Task: estimate the r2SCAN+rVV10 result for the band of the umbrella of CH3 bonded to N (mixed with the antisymmetric deformation of CH3 bonded to N; antisymmetric deformation of CH3 bonded to Si; 2 modes per cell) at the reacting site after the step SiMe3(NMe2) → SiMe3* + NMe2* on bare monoclinic ZrO2(-111) (1.3 nm² cell) (remark: such values missed their lab check in r2SCAN+rVV10; the product may have lower forms).
Answer: harmonic vibrational frequency (intensity-weighted average) 1434 cm⁻¹ and vibrational wavenumber in the harmonic approximation with hydrogen exchanged for deuterium 1055 cm⁻¹